Calculated properties

1. MgO, Pd(Mg) center, charge +1, spin 1/2, about D4h symmetry, nucleus: Mg with 6 O at 2.05 to 2.11 Å, 4.26 Å from the atom with the most spin, mean of 2 alike: r²SCAN on HSE06 geometries magnesium-25 quadrupole coupling constant eQV_zz/h -2.54 MHz, Voronoi atomic spin population ρ 0.010 electrons